MgMn2B2O6 (space group R-3) was studied in r2SCAN+U, where its rms atomic displacement of magnesium per Cartesian direction at 0 K equals 0.050 Å, its rms atomic displacement of manganese per Cartesian direction at 0 K equals 0.045 Å, its rms atomic displacement of boron per Cartesian direction at 0 K equals 0.052 Å and its rms atomic displacement of oxygen per Cartesian direction at 0 K equals 0.056 Å.
NaGdSe2 (space group R-3m) was studied in r2SCAN+rVV10, where its rms atomic displacement of sodium per Cartesian direction at 0 K equals 0.072 Å, its rms atomic displacement of gadolinium per Cartesian direction at 0 K equals 0.035 Å and its rms atomic displacement of selenium per Cartesian direction at 0 K equals 0.043 Å.
Ba2CdB2O6 (space group C2/m) was studied in r2SCAN meta-GGA, where its rms atomic displacement of barium per Cartesian direction at 0 K equals 0.037 Å, its rms atomic displacement of cadmium per Cartesian direction at 0 K equals 0.038 Å, its rms atomic displacement of boron per Cartesian direction at 0 K equals 0.054 Å and its rms atomic displacement of oxygen per Cartesian direction at 0 K equals 0.062 Å.
Within r2SCAN meta-GGA, YAl2N3 (space group Cmc21) is found to have an rms atomic displacement of yttrium per Cartesian direction at 0 K of 0.037 Å, an rms atomic displacement of aluminum per Cartesian direction at 0 K of 0.042 Å and an rms atomic displacement of nitrogen per Cartesian direction at 0 K of 0.052 Å.
triclinic Mo2GdKO8 was studied in r2SCAN meta-GGA, where its rms atomic displacement of potassium per Cartesian direction at 0 K equals 0.060 Å, its rms atomic displacement of gadolinium per Cartesian direction at 0 K equals 0.033 Å, its rms atomic displacement of molybdenum per Cartesian direction at 0 K equals 0.037 Å and its rms atomic displacement of oxygen per Cartesian direction at 0 K equals 0.063 Å.
CuGaSeS (space group I212121) was studied in r2SCAN meta-GGA, where its rms atomic displacement of copper per Cartesian direction at 0 K equals 0.052 Å, its rms atomic displacement of gallium per Cartesian direction at 0 K equals 0.043 Å, its rms atomic displacement of selenium per Cartesian direction at 0 K equals 0.041 Å and its rms atomic displacement of sulfur per Cartesian direction at 0 K equals 0.049 Å.
SrBeF4 (space group P21/c) was studied in r2SCAN meta-GGA, where its rms atomic displacement of strontium per Cartesian direction at 0 K equals 0.043 Å, its rms atomic displacement of beryllium per Cartesian direction at 0 K equals 0.061 Å and its rms atomic displacement of fluorine per Cartesian direction at 0 K equals 0.067 Å.
ZnVSiO5 (space group P-1) was studied in r2SCAN+U, where its rms atomic displacement of zinc per Cartesian direction at 0 K equals 0.046 Å, its rms atomic displacement of vanadium per Cartesian direction at 0 K equals 0.038 Å, its rms atomic displacement of silicon per Cartesian direction at 0 K equals 0.040 Å and its rms atomic displacement of oxygen per Cartesian direction at 0 K equals 0.055 Å.
Mn6SbO12 (space group R-3) was studied in r2SCAN+U, where its rms atomic displacement of manganese per Cartesian direction at 0 K equals 0.039 Å, its rms atomic displacement of antimony per Cartesian direction at 0 K equals 0.029 Å and its rms atomic displacement of oxygen per Cartesian direction at 0 K equals 0.057 Å.
Within r2SCAN meta-GGA, AlIn2MnS6 (space group C2/c) is found to have an rms atomic displacement of manganese per Cartesian direction at 0 K of 0.047 Å, an rms atomic displacement of indium per Cartesian direction at 0 K of 0.041 Å, an rms atomic displacement of aluminum per Cartesian direction at 0 K of 0.054 Å and an rms atomic displacement of sulfur per Cartesian direction at 0 K of 0.055 Å.
Within r2SCAN meta-GGA, Ba3Ge6O9N4 (space group P3) is found to have an rms atomic displacement of barium per Cartesian direction at 0 K of 0.040 Å, an rms atomic displacement of germanium per Cartesian direction at 0 K of 0.036 Å, an rms atomic displacement of oxygen per Cartesian direction at 0 K of 0.062 Å and an rms atomic displacement of nitrogen per Cartesian direction at 0 K of 0.058 Å.
MoCaO4 (space group I41/amd) was studied in r2SCAN meta-GGA, where its rms atomic displacement of calcium per Cartesian direction at 0 K equals 0.049 Å, its rms atomic displacement of molybdenum per Cartesian direction at 0 K equals 0.036 Å and its rms atomic displacement of oxygen per Cartesian direction at 0 K equals 0.067 Å.
Within r2SCAN+rVV10, Al2Mg2Se3S2 (space group P-3m1) is found to have an rms atomic displacement of magnesium per Cartesian direction at 0 K of 0.060 Å, an rms atomic displacement of aluminum per Cartesian direction at 0 K of 0.052 Å, an rms atomic displacement of selenium per Cartesian direction at 0 K of 0.043 Å and an rms atomic displacement of sulfur per Cartesian direction at 0 K of 0.054 Å.
Within r2SCAN meta-GGA, tetragonal YC2 (space group I4/mmm) is found to have an rms atomic displacement of yttrium per Cartesian direction at 0 K of 0.039 Å and an rms atomic displacement of carbon per Cartesian direction at 0 K of 0.060 Å.
Within r2SCAN+rVV10, β-ZrNCl is found to have an rms atomic displacement of zirconium per Cartesian direction at 0 K of 0.033 Å, an rms atomic displacement of nitrogen per Cartesian direction at 0 K of 0.050 Å and an rms atomic displacement of chlorine per Cartesian direction at 0 K of 0.052 Å.
Within r2SCAN+U, Ru4FeSr10O20 (space group I4/m) is found to have an rms atomic displacement of strontium per Cartesian direction at 0 K of 0.040 Å, an rms atomic displacement of iron per Cartesian direction at 0 K of 0.037 Å, an rms atomic displacement of ruthenium per Cartesian direction at 0 K of 0.029 Å and an rms atomic displacement of oxygen per Cartesian direction at 0 K of 0.062 Å.